Formula; Space group; Method; Formation energy per atom [eV per atom]
Mg4SiS6; Cc; DFT-r2SCAN; -1.4
LiLuTi2O6; R3; DFT-r2SCAN; -3.3
Mo2CrSi2B6P12; No. 5; DFT-HSE06; -0.2
ReIr; No. 187; DFT-r2SCAN; -0.2